{"formula": "zinc-blende aluminum phosphide", "sg": "F4̄3m, No. 216", "case": "(110)-oriented surface, 13.6 Å film", "xc": "HSE06@PBE", "electron affinity [eV]": 4.4}
{"formula": "zinc-blende aluminum arsenide", "case": "(110)-oriented surface, 10.1 Å film", "measured": "AlAs (F-43m): electron affinity = 3.5 eV (300 K)", "xc": "PBE", "electron affinity [eV]": 4.5}
{"formula": "ordered PbS₀.₅Se₀.₅", "sg": "R3̄m, No. 166", "case": "neutral Pb antisite on the Se site (PbSe), 52-atom cell", "xc": "r2SCAN", "remark": "doubtful: the moment doesn't fit the electron count, so bands are partly filled on this k-mesh", "net spin moment of the cell [μB]": 1, "largest spin moment on one atom [μB]": 0.206}
{"formula": "rock-salt titanium nitride", "sg": "Fm3̄m, No. 225", "case": "B substituting for N (BN), 1 in 16", "xc": "AM05", "density of states within about 0.4 eV of the Fermi level [states/eV per atom]": 0.407}
{"formula": "Sc7Cl10", "sg": "C2/m", "case": "neutral H interstitial, 51-atom cell", "xc": "vdW-DF-C09", "density of states within about 0.4 eV of the Fermi level [states/eV per atom]": 0.492}
{"formula": "vanadium(III) oxychloride", "case": "S substituting for Cl (S_Cl) in a sheet, 25% S", "xc": "HSE06", "net spin moment of the cell [μB]": 7, "largest spin moment on one atom [μB]": 1.844}
{"formula": "AlGaS₃", "sg": "R3c, No. 161", "xc": "PBEsol", "elastic constant C33 [GPa]": 171.8, "elastic constant C44 [GPa]": 38.86, "highest zone-centre vibration of the computed cell [cm⁻¹]": 394.6, "Poisson's ratio (Hill average)": 0.303, "longitudinal speed of sound in a polycrystal [km/s]": 6.688, "transverse speed of sound in a polycrystal [km/s]": 3.554}
{"formula": "bismuth sulfide", "sg": "C2/m, No. 12", "measured": "Bi2S3 (Pnma): formation enthalpy = -143 kJ/mol (298 K)", "xc": "LDA", "remark": "doubtful: it includes the strain energy of another functional's geometry", "formation energy [eV/atom]": -0.4}
{"formula": "ordered Si₁.₅Ge₀.₅C", "sg": "Pmm2, No. 25", "case": "Ga substituting for Si (GaSi) (site 2 of 4), 1 in 12", "xc": "PBEsol", "density of states within about 0.4 eV of the Fermi level [states/eV per atom]": 0.109}
{"formula": "strontium fluoride", "case": "slab model of the (110) surface, about 8 Å thick, with Ba for the outermost Sr", "xc": "HSE06@PBE", "electron affinity [eV]": 0.7}
{"formula": "Ni₃Sb₄", "sg": "C2/m, No. 12", "xc": "r2SCAN", "density of states within about 0.4 eV of the Fermi level [states/eV per atom]": 0.490}
{"formula": "TiNbCo6", "sg": "P4/mmm", "case": "Ta substituting for Nb, 1 in 4", "xc": "revTPSS", "density of states within about 0.4 eV of the Fermi level [states/eV per atom]": 1.140}